Simulation summary

Task: estimate the RPBE//rev-vdW-DF2 result for the reaction RuCp2* → Ru(Cp)* + (Cp)* on Ru(10-15) precovered with 1.8 (Cp) per nm² (lateral cell area: 1.69 nm²).
Answer: transition-state energy relative to the gas-phase reactant 0.75 eV

Task: estimate the RPBE//rev-vdW-DF2 result for the decomposition of CH₃CH(CH₃)OH* to CH₃CH(CH₃)O* + H* on the (110) surface of molybdenum precovered with ethylbenzene at 1.7 molecules per square nanometer (1.75 nm² cell, PhEt: ethylbenzene) (remark: the search may have missed a lower arrangement of the layer; any barrier to entering the layer is left out).
Answer: transition-state energy relative to the gas-phase reactant 0.63 eV